Computed values

DFT-r2SCAN gives a Ba-for-Th substitution in Th₂Al₂C₃ (#58) (1 in 8) an energy of substitution of 3.54 eV.
SCAN+rVV10 gives V_Sc⁰ (site 1 of 2) in Sc2BiSbTe6 (#8) (relative to the pure elements, supercell of 30 atoms) (remark: doubtful: it includes the strain energy of another functional's geometry) a defect formation energy of 5.19 eV.
SOGGA gives the (11-20) surface of CdZn4Se4Te (R3m) (8.2 Å film) (remark: doubtful: it includes the strain energy of another functional's geometry) a surface energy of 0.28 J/m².
DFT-r2SCAN predicts that a (001)-oriented BaAs2P surface (#12) (thickness t = 13.5 Å) has a calculated smallest valence-to-conduction band gap at the same k-point of 0.713 eV.